## PtCu2 in I41/amd, (001) surface, 22.3 Å film
HSE06 results
density of states within about 0.2 eV of the Fermi level: 0.284 states/eV per atom

## Al2 C1 Ga12 N13 in C2, no. 5
HSE06 results
computed gap between filled and empty levels: 0.000 eV

## In5 Sn2 in C2/m, no. 12, neutral hydrogen in an interstitial position (Hᵢ), simulation box of 28 atoms
PBEsol results
density of states within about 0.4 eV of the Fermi level: 0.473 states/eV per atom

## Li2 Se4 Sn1 Sr1(100) slab in I-42m, no. 121, 3.5-Å-thick slab
PBEsol+D3(BJ) results
remark: doubtful: it includes the strain energy of another functional's geometry
surface energy: 0.6 J/m²